Compound & Space group & Case & Method & Remark & Result & measured \\
\hline
monoclinic GeSiO$_{4}$ & #4 & - & PBE & - & average volume per atom 15 A^3/atom & - \\
monoclinic ZrSn$_{3}$S$_{3}$Se$_{5}$ & #6 & - & LDA & - & calculated electronic gap between occupied and empty levels 0.036 eV & - \\
Si$_{2}$AsP & - & 2D sheet & HSE03 & - & calculated largest gap near E$_{F}$ 2.341 eV; calculated electronic gap between occupied and empty levels 2.341 eV & - \\
hexagonal La$_{2}$Zn$_{6}$Ge$_{3}$ & #189 & - & LAK & doubtful: it includes the strain energy of another functional's geometry & heat of formation -0.5 eV atom⁻¹ & - \\
Li4TaBiV2O12 & R3 & - & r2SCAN & - & hole effective mass (harmonic mean over directions) 1.757 m_e & - \\
rhombohedral Ni$_{3}$SO$_{6}$ & #146 & neutral V$_{\mathrm{Ni}}$ center (site 1 of 3), supercell of 40 atoms & PBE & - & total magnetic moment per cell 8 μB; maximum atom-resolved spin moment 1.355 μB & - \\
stishovite (SiO2) & P42/mnm & (100) surface, 10.5 Å film & PET-OMat-S (machine-learned potential) & - & surface energy per unit area 1.0 J/m² & SiO2 (amorphous): mean surface energy = 0.26 J/m² (296 K, total surface energy, anhydrous, heat of solution) \\
trigonal LaYO$_{3}$ & #164 & Ba$_{\mathrm{Y}}$ center, 16.7% Ba doping & LDA & - & total magnetic moment per cell 1 μB; maximum atom-resolved spin moment 0.119 μB & - \\
rhombohedral GaAl$_{4}$PAs$_{4}$ & #160 & (11$\bar{2}$0) facet, t$_{film}$ = 8.0 Å & PET-OMAD-S (machine-learned potential) & - & surface energy per unit area 0.8 J/m² & - \\
δ-MoN & P63mc & neutral C interstitial, 32-atom cell & PBE & - & average DOS within approximately ±0.4 eV of the Fermi level 0.424 states/eV per atom & - \\
NiFe & P-6m2 & (11-20) surface, 8.6 Å film & PBE & - & net magnetic moment μ 1.7 Bohr magnetons per atom & - \\
zinc-blende InN & - & (110) facet, t$_{film}$ = 10.6 Å & BLYP & - & ionization potential (IP) 4.9 eV & - \\
tetragonal AgSb & #123 & - & LDA & - & average DOS within approximately ±0.4 eV of the Fermi level 0.386 states/eV per atom & - \\
Fe5CoNi4 & P2/m & - & WC & doubtful: it includes the strain energy of another functional's geometry & heat of formation 0.0 eV atom⁻¹ & - \\
Pt2GeSi & Pmn21 & (100) surface, 5.4 Å film & PBEsol & - & average nearest-neighbor distance ⟨d$_{NN}$⟩ 2.406 angstrom; film thickness t from the outermost nuclear positions 3.792 angstrom; shortest interatomic distance d$_{min}$ 2.365 angstrom & - \\
tetragonal WGeSi & #107 & - & PET-OMat-S (machine-learned potential) & - & average volume per atom 15 A^3/atom & - \\